DFT results

NiZn3Br8, freestanding sheet by DFT (PBEsol) => ionization potential (IP) 6.28 eV
NbTiB2 (space group P4/mmm, #123), lattice parameters set to TiNbC2 values by DFT (PBEsol) => near-Fermi-level density of states (DOS, window half-width ≈ 0.2 eV) 0.319 states/eV per atom, Fermi-surface average of vF 7.159 10⁵ m/s
CaFe2S4 (space group Imma), on the lattice of CaFe2Se4 by DFT (PBE) => average distance from each atom to its closest neighbor 2.398 Å, average S-site bond length (4 nearest neighbors) 2.541 Å
SnSiO4 (space group Cmmm, #65), under uniaxial strain of +0.8% in the [100] direction by rigid-ion Morse (force field) => elastic strain energy 0.618 meV/atom, tension-positive uniaxial stress 2.445 GPa
InYF6 (space group P4/mmm, #123) by DFT (PBEsol) (remark: doubtful) => harmonic mean of the directional hole effective masses 3.382 m_0
InGaPAs (space group Cm), +3% biaxial strain in the (001) plane by DFT (PBE) => V/N 25.9 Å^3/atom
Ni3IrGe2Si2 (space group I4mm) by DFT (PBEsol) => near-Fermi-level density of states (DOS, window half-width ≈ 0.2 eV) 0.236 states/eV per atom
VTaS5 (space group P2/m, #10), under 6 GPa by DFT (PBEsol) => near-Fermi-level density of states (DOS, window half-width ≈ 0.4 eV) 0.466 states/eV per atom
AgNaClBr (space group R3m, #160) by HSE06@PBE => calculated bandgap energy 3.55 eV
Zn3SSeTe (space group Imm2) by Stillinger-Weber (force field) => lowest optical phonon frequency at Γ (imaginary shown as negative) 88.57 cm⁻¹
orthorhombic NiGe (space group Pnma), +6.75% shear strain between [010] and [001] by DFT-LDA => average distance from each atom to its closest neighbor 2.304 Å, d_min(Ni–first shell) 2.304 Å, maximum first-shell bond length around nickel 2.894 Å
Zr3Hf2N5 (space group R-3m, #166), biaxially strained by +3% in the (0001) plane by PET-MAD-S 1.6 (machine-learned potential) => elastic strain energy 24.05 meV/atom, mean in-plane stress σ∥ (positive = tensile) 10.71 GPa
Ga2AlP3 (space group Cm), Cm order with 44% unlike pairs by DFT-LDA => V/N 19.8 Å^3/atom
4H-ZnS (space group P63mc) by DFT-LDA => lowest optical phonon frequency at Γ (imaginary shown as negative) 49.59 cm⁻¹
Na4SeSO8 (space group F222, #22), ε = -3.6% along [100], all other strain components zero by PET-OMat-S (machine-learned potential) => elastic strain energy 4.347 meV/atom, tension-positive uniaxial stress -2.981 GPa
SnSr2S4 (space group Ama2, #40), biaxially strained by +1.2% in the (010) plane by mBJ => electron effective mass 0.88 m_0